DFT results

At the r2SCAN+rVV10 level, monoclinic ZrO2, space group P21/c, with Si on 3.12% and Ce on 3.12% of cation sites (fully relaxed, single Zr30SiCeO64 SQS) (remark: not checked against measurements) shows a mean electronic dielectric constant of 4.86.
At the DFT (r2SCAN) level, monoclinic ZrO2, space group P21/c, with Mg on 6.25% and W on 6.25% of cation sites (fully relaxed, single Zr28Mg2W2O64 SQS) (remark: not checked against measurements) shows a mean electronic dielectric constant of 4.90.